Simulation summary

Task: estimate the r2SCAN+U result for cubic Mg6VO8 in No. 225.
Answer: bulk modulus B 150 GPa

Task: estimate the r2SCAN+rVV10 result for a (10-14)-oriented surface of rhombohedral LiYS2 in No. 166.
Answer: E_surf 0.65 J m⁻²